Calculated properties

In experiments on In2S3 (β, I41/amd), the smallest direct gap is 2.03 eV (300 K, optical). According to rVV10, In2S3 (space group Cmc21) has a computed minimum direct band gap of 0.919 eV.
According to r²SCAN+rVV10, a neutral O vacancy (next to 1 V and 1 W) in VNbW2O10 (space group P4mm) (28-atom cell) (remark: doubtful: the moment doesn't fit the electron count, so bands are partly filled on this k-mesh) has a net spin magnetisation per cell of 2.182 μ_B and a maximum atom-resolved spin moment of 1.742 μ_B.